Calculated properties

DFT (r2SCAN) run on SnNi3CoY [No. 10] (remark: doubtful: a missing or small moment may come from starting with too little spin, or none) finished: avg. distance from Ni to its 8 NNs = 2.533 angstrom, avg. distance from Co to its 8 NNs = 2.463 angstrom
DFT-PBEsol run on Zn3PdNi2Sc6 [No. 65] finished: avg. distance from Ni to its 8 NNs = 2.747 angstrom
DFT-PBEsol run on Zn3PdNi2Rh3Al3 [No. 44] finished: avg. distance from Ni to its 8 NNs = 2.530 angstrom